Computed values

Q: What does HSE06 on r2SCAN geometries give for an In atom (bonded to 5 O; 3.97 Å from the defect) at an O vacancy (charge 0; the missing O was bonded to 1 In, 1 Ga and 2 Zn; nearest metals Ga at 1.7 Å, In at 1.8 Å, Zn at 2.5 Å, Zn at 2.6 Å and Ga at 3.4 Å) in a-InGaZnO₄ (cooling rate 270 K/ps) (remark: such values missed their lab check, which had only other elements; a learned potential made the glass)?
A: The QCC C_Q for In-115 is 202 MHz.